First-principles data

Q: What does r2SCAN give for WSrCa2O6 (C2/m)?
A: The mean distance from the Ca site to its 5 nearest neighbours is 2.364 Å.